GGA-PBEsol predicts that CuAgGa$_2$Se$_2$Te$_2$ in P1 has a cell volume per atom of 25.4 Å3/atom.
r2SCAN+D3(BJ)+SOC gives Cu2Hg2Ga2TeS5 in P1 a cell volume per atom of 21.8 Å3/atom.
GGA-PBEsol predicts that AuAsO4 in I-4 has a cell volume per atom of 13.7 Å3/atom.
DFT-LDA predicts that SrMgBeN$_2$ in I4mm has a cell volume per atom of 13.9 Å3/atom.
r²SCAN gives TiGa2Al in I4/mmm a cell volume per atom of 15.3 Å3/atom.
PET-OMAD-S (machine-learned potential) predicts that AlB4N3P2 in R3m has a cell volume per atom of 9.1 Å3/atom.
GGA-PBEsol predicts that Na$_2$Ga$_2$OSe$_3$ in C2 (uniaxial strain ε = -1% along [010]) has a cell volume per atom of 22.0 Å3/atom.
HSE gives ordered Ta$_{0.5}$Nb$_{0.5}$Ir$_2$Al$_3$ in I4/mmm a cell volume per atom of 14.4 Å3/atom.
SevenNet-0 (machine-learned potential) gives Ta5V in P-3m1 a cell volume per atom of 17.5 Å3/atom.
r²SCAN predicts that CaHgF$_4$ in P4/mmm (periodic 1/1 multilayer) has a cell volume per atom of 14.0 Å3/atom.
PET-MAD-S 1.6 (machine-learned potential) predicts that SrPtO3 in P63mc has a cell volume per atom of 14.4 Å3/atom.
DFT-LDA predicts that KHS in P2$_1$/m (remark: doubtful: it relaxed to a cell whose proportions differ from the given one's by over 8%) has a cell volume per atom of 20.6 Å3/atom.